DD-PBE0 on HSE06 geometries predicts that the Li_Ga-H_i associate in gallium mononitride (charge 0, spin 1/2, about Cs symmetry, nucleus: Ga with 4 N at 1.92 to 1.94 Å, 1.94 Å from the atom with the most spin, mean of 2 alike) has an e²qQ/h for ⁶⁹Ga of 13.0 MHz and a Voronoi spin population of the atom of -0.006 electrons.

HSE06 gives the Hf_Ga-Mg_Ga associate in monoclinic gallium sesquioxide (charge +1, spin 1/2, on the Ga site with 6 O at a mean 2.00 Å and the Ga site with 6 O at a mean 2.00 Å, about C1 symmetry, nucleus: Ga with 6 O at 1.93 to 2.09 Å, 2.09 Å from the atom with the most spin) an e²qQ/h for ⁶⁹Ga of 18.7 MHz, a quadrupole asymmetry parameter of 0.13, a Voronoi spin population of the atom of -0.006 electrons, a site-projected net spin of s character (PAW sphere) of -0.003 electrons and a Np↑ − Np↓ in the atom's PAW sphere of -0.005 electrons.

r2SCAN on HSE06 geometries predicts that Hf on In's site next to Li on Zn's site in InGaZnO4 (P2/m) (Ga and Zn ordered in rows, charge +1, spin 1/2, on the In site with 6 O at a mean 2.19 Å, about C1 symmetry, nucleus: Ga with 5 O at 1.86 to 2.11 Å, 1.97 Å from the atom with the most spin, the lower in isotropic coupling's size of 2 such) has an e²qQ/h for ⁶⁹Ga of 18.2 MHz and a Voronoi spin population of the atom of -0.009 electrons.